Computed values

At the DFT-PBE level, a 2D slab of SnBiSbS<sub>4</sub> shows an E<sub>form</sub> of -0.31 eV per atom.

At the MACE-MPA-0+D3(BJ) (machine-learned potential) level, rhombohedral BaSc<sub>2</sub>TiO<sub>6</sub> (space group R32) shows an E<sub>form</sub> of -3.23 eV per atom.

According to RPBE, monoclinic Nb<sub>6</sub>C<sub>5</sub> (space group C2/m) (remark: doubtful: it includes the strain energy of another functional's geometry) has an E<sub>form</sub> of -0.68 eV per atom.

According to PET-MAD-S 1.6 (machine-learned potential), BaSnF6 (space group P2/m) has an E<sub>form</sub> of -3.01 eV per atom.

At the DFT-PBEsol level, tetragonal ordered Hf<sub>0.25</sub>Ti<sub>0.75</sub>O<sub>2</sub> (space group P-42m) shows an E<sub>form</sub> of -3.14 eV per atom.

According to DFT-PBE, monoclinic In<sub>6</sub>P<sub>2</sub>As<sub>3</sub>Sb (space group Cm) (remark: doubtful: it includes the strain energy of another functional's geometry) has an E<sub>form</sub> of -0.19 eV per atom.

At the DFT-PBEsol level, GeSc2S4 (space group I-4m2) shows an E<sub>form</sub> of -1.42 eV per atom.

At the PET-OMat-S (machine-learned potential) level, orthorhombic LaTaSe<sub>4</sub> (space group Cmc2<sub>1</sub>) shows an E<sub>form</sub> of -1.11 eV per atom.